* Eu2FeN3 in P-1: DFT (r2SCAN) nearest neighbours (Fe–N) 1.78 Å, nearest neighbours (Eu–N) 2.43 Å
* Li3Mn2HfSe6 in C2/m: DFT (r2SCAN) nearest neighbours (Hf–Se) 2.66 Å, nearest neighbours (Mn–Se) 2.66 Å, nearest neighbours (Li–Se) 2.75 Å
* Fe4Co8GaGe3 in R-3m: DFT (r2SCAN) nearest neighbours (Fe–Co) 2.43 Å, nearest neighbours (Co–Ge) 2.44 Å, nearest neighbours (Co–Ga) 2.47 Å
* TaFeOsGa in F-43m: DFT (r2SCAN) nearest neighbours (Fe–Ga) 2.63 Å, nearest neighbours (Ta–Os) 2.63 Å
* Cs3EuSb2O6 in P-3m1: DFT (r2SCAN) nearest neighbours (Sb–O) 1.94 Å, nearest neighbours (Eu–O) 2.35 Å, nearest neighbours (Cs–O) 3.17 Å
* C2H6ClCuSe in P2_1/c: r²SCAN+rVV10 nearest neighbours (C–H) 1.09 Å, nearest neighbours (C–Se) 1.95 Å, nearest neighbours (Cu–Cl) 2.30 Å
* Rh2FeIn in P4/mmm: DFT (r2SCAN) nearest neighbours (Rh–Fe) 2.61 Å, nearest neighbours (Rh–In) 2.77 Å
* V5B2Sb in I4/mcm: DFT (r2SCAN) nearest neighbours (B–B) 1.96 Å, nearest neighbours (V–B) 2.22 Å, nearest neighbours (V–Sb) 2.61 Å
* GdHfN2 in R-3m: DFT (r2SCAN) nearest neighbours (Hf–N) 2.27 Å, nearest neighbours (Gd–N) 2.47 Å
* K2Ag2TiS4 in C222: r²SCAN+rVV10 nearest neighbours (Ti–S) 2.30 Å, nearest neighbours (Ag–S) 2.52 Å, nearest neighbours (K–S) 3.30 Å
* Ni5Cu3 in R-3m: DFT (r2SCAN) nearest neighbours (Cu–Cu) 2.48 Å, nearest neighbours (Ni–Cu) 2.48 Å, nearest neighbours (Ni–Ni) 2.48 Å
* HfFe4Ge2 in P4_2/mnm: DFT (r2SCAN) nearest neighbours (Fe–Fe) 2.42 Å, nearest neighbours (Fe–Ge) 2.43 Å, nearest neighbours (Hf–Ge) 2.87 Å
* Ca8Zn4Ge5Si3O28 in P1: DFT (r2SCAN) nearest neighbours (Si–O) 1.60 Å, nearest neighbours (Ge–O) 1.72 Å, nearest neighbours (Zn–O) 1.89 Å, nearest neighbours (Ca–O) 2.29 Å
* C2H6CoO6 in P21/c: r²SCAN+U+rVV10 nearest neighbours (H–O) 0.98 Å, nearest neighbours (H–C) 1.10 Å, nearest neighbours (C–O) 1.26 Å, nearest neighbours (Co–O) 2.05 Å
* VPt6Sb in P4/mmm: DFT (r2SCAN) nearest neighbours (Pt–Pt) 2.75 Å, nearest neighbours (V–Pt) 2.75 Å, nearest neighbours (Pt–Sb) 2.80 Å
* La6Ge3I5 in C2/m: r²SCAN+rVV10 nearest neighbours (La–Ge) 2.97 Å, nearest neighbours (La–I) 3.21 Å